First-principles data

[DFT (PBE)] zirconium tantalum carbide (ZrTaC2) (space group P4/mmm), ε_biaxial = -1.6%, strain plane (001): lattice constant a = 3.193 Å, lattice constant c = 4.598 Å
[DFT (PBE)] CuPt-ordered AlGaAs2 (space group R3m): lattice constant a = 4.068 Å, lattice constant c = 19.92 Å, density = 4.303 g/cm³, mean distance to the nearest neighbour = 2.487 Å, shortest distance between two atoms = 2.484 Å
[r2SCAN meta-GGA] ordered Hf0.25Zr0.75N (space group Cmmm), bismuth on the hafnium site (BiHf), sublattice concentration 1/4: lattice constant a = 6.520 Å, lattice constant b = 9.213 Å, lattice constant c = 3.257 Å, mean distance from the doped site to its 6 nearest neighbours = 2.394 Å, change in volume per atom = 2.533 %
[DFT (PBE)] TiNbRu4Al2 intermetallic (space group R-3m): lattice constant a = 4.340 Å, lattice constant c = 21.26 Å
[DFT (PBE)] Ni2AgSn intermetallic (space group R-3m), copper on the silver site (CuAg), 12.5% Cu doping, +1.6% biaxial strain in the (111) plane: lattice constant a = 4.449 Å, lattice constant c = 10.55 Å, mean distance from the doped site to its 8 nearest neighbours = 2.566 Å, change in volume per atom = -0.545 %
[DFT (PBEsol)] B2 ScCd (space group Pm-3m): lattice constant a = 3.486 Å, density = 6.168 g/cm³, mean distance to the nearest neighbour = 3.019 Å, shortest distance between two atoms = 3.019 Å; vs observed: a = 3.513 Å (CsCl type, 298 K)
[DFT (PBEsol)] Mg4SSeTe2 (space group Pm): lattice constant a = 6.987 Å, lattice constant b = 4.348 Å, lattice constant c = 7.502 Å, density = 3.377 g/cm³, mean distance to the nearest neighbour = 2.568 Å, β of the conventional cell = 90.09 °
[r2SCAN meta-GGA] ordered Si0.5Ge0.4Sn0.1 (space group Imm2): lattice constant a = 3.981 Å, lattice constant b = 3.986 Å, lattice constant c = 28.31 Å